Computed values

Crystal & Symmetry & Case & Method & Result \\
\hline
(100)-oriented NaBr·2H2O surface & P2_1/c & terminated by 2 H over Br & r2SCAN+rVV10 & outer atoms move out from slab middle (H) 0.01 Å \\
(0001)-oriented GeSbTe3 surface & R-3 & terminated by 3 Te over Ge & r2SCAN+rVV10 & outer atoms move out from slab middle (Te) 0.01 Å \\
(0001)-oriented NiAs-type AlP surface & - & terminated by half a layer of P over Al & r²SCAN & outer atoms move out from slab middle (P) 0.08 Å \\
(010)-oriented SrAl2Te2Se2 surface & Cccm & terminated by half a layer of Sr over Te & r2SCAN+rVV10 & outer atoms move out from slab middle (Sr) -0.80 Å \\
(10-11)-oriented Ba3Mn2WO9 surface & P-3m1 & terminated by half a layer of BaO over MnO2 & r²SCAN & outer atoms move out from slab middle (Ba) -0.01 Å; outer atoms move out from slab middle (O) 0.37 Å \\
Sc(NH3)Br3 & P-1 & (010) surface, ending in Br over Br and H & r2SCAN+rVV10 & outer atoms move out from slab middle (Br) 0.73 Å \\
(010)-oriented PtSnTe surface & Pca2_1 & terminated by Te over Pt & r²SCAN & outer atoms move out from slab middle (Te) -0.02 Å \\
(01-12)-oriented CaCrF6 surface & R-3 & terminated by F over 2 F & r2SCAN+U & outer atoms move out from slab middle (F) 0.03 Å \\
AgBi3O6 & P2/m & (100) surface, ending in half a plane of O over Bi & r²SCAN & outer atoms move out from slab middle (O) -0.14 Å \\
YbCuSi & P63/mmc & (10-10) surface, ending in half a plane of CuSi over half a plane of CuSi and 2 Yb & r²SCAN & outer atoms move out from slab middle (Cu) -0.15 Å; outer atoms move out from slab middle (Si) -0.15 Å \\
Hf9Mo4Si & P63/mmc & (10-11) surface, ending in half a plane of Mo over Hf & r²SCAN & outer atoms move out from slab middle (Mo) -0.14 Å \\
(100)-oriented CaHfSiO5 surface & C2/c & terminated by O over O and CaHfSiO & r²SCAN & outer atoms move out from slab middle (O) -0.09 Å \\
(10-10)-oriented NiAs-type CoSe surface & - & terminated by Se over 2 Co & r²SCAN & outer atoms move out from slab middle (Se) 0.05 Å \\
(001)-oriented Nb2P4O15 surface & P2_1 & terminated by O over 2 O & r²SCAN & outer atoms move out from slab middle (O) 0.20 Å \\
(111)-oriented CuAl2O4 spinel surface & - & terminated by half a layer of Al over Cu & r²SCAN & outer atoms move out from slab middle (Al) -0.10 Å \\
(11-20)-oriented Ba3Rh(CN)3 surface & P6_3/m & terminated by N (out of BaN) over Ba, CN, Ba (out of BaN) and BaCN & r²SCAN & outer atoms move out from slab middle (N) 0.00 Å \\